Simulation summary

Compound; Symmetry; Method; Result
P2Te3; Cm, #8; r2SCAN+D4; exfoliation energy 13.0 meV/Å²
Hf2CoNi; Fm-3m, #225; r²SCAN; computed band gap 0.00 eV
ZnNiF6; R-3; r²SCAN; volume 11.1 Å³/atom
TaSbIF7; P21, #4; r2SCAN+rVV10; volume 18.7 Å³/atom